First-principles data

Q: What does DFT (r2SCAN) give for sulfur-site selenium in orthorhombic AgCuS (Cmcm) (1/8 substitution)?
A: The substitution energy is 0.3 eV.

Task: estimate the DFT (r2SCAN) result for tin-site silicon (site 5 of 5) in monoclinic ordered Sn$_{0.3125}$Ge$_{0.6875}$ (Pm) (1/10 substitution).
Answer: substitution energy -0.1 eV